Calculated properties

## P at the Σ5 (001) twist boundary in body-centred cubic Mo, one solute per 0.99 nm² of boundary area
DFT-r2SCAN results
remark: this method missed its lab check
segregation energy at the most stable site, relative to a substitutional site in bulk Mo (negative = favorable segregation): -1.78 eV